First-principles data

Compound; Symmetry; System; Functional; Result
Li2CdSiSe4; I-4; -1.6% uniaxial strain along [100]; r2SCAN50; computed smallest valence-to-conduction band gap at the same k-point 5.890 eV
Hf1 Mo1 N3 Zr1; P6_3mc; -; WC; computed VBM–CBM gap 0.0 eV